Ba3Sn3SiGe2 [R32] was studied in PBE, where its mass per unit volume equals 5.364 g cm⁻³, its average nearest-neighbor distance equals 3.034 Å, its lattice constant a equals 8.267 Å, its cell length c equals 14.77 Å and its average distance from the Sn site to its 3 nearest neighbors equals 2.756 Å. BaSrRu2O6 [P4/mmm] was studied in PBEsol (remark: doubtful), where its magnetic moment per atom equals 0.35 μB/atom.